Simulation summary

Within transition-state theory on rev-vdW-DF2//r²SCAN+rVV10, the reaction RuCpEt(CO)2 → Ru(C5H5)Et(CO)* + CO* (RuCpEt(CO)2 = dicarbonyl(cyclopentadienyl)(ethyl)ruthenium) at a full inhibitor layer of acetylacetone (enol) (bound by Hacac → C5H7O2* + ½ H2; 3.4 per nm²) on clean (100) surface of TiN (at a gas pressure of 10 Pa, in a 1.78 nm² simulation cell) (remark: not checked against measurements; from a constrained structure, not a true saddle; with estimated vibrations) is found to have a log10 γ (γ = reaction probability per collision) at 250 °C of -43.6.